Computed values

When a Pca2_1 HfO2 (100) slab in vacuum (6 cation layers) (polar axis c, 1×2 cell, bare, doped with 2 Sc for Hf and 1 O vacancy per 51 Å² cell, dopants in the second cation layer) is calculated with LDA on r2SCAN+rVV10 geometries (remark: the same calculation in r2SCAN+rVV10 missed its lab check; the doped film is only metastable with the dopants in the middle; includes a rearrangement of a face with the dopants in the middle), the segregation energy relative to the film midplane, with E_seg < 0 meaning segregation is favourable is -0.153 eV per Sc.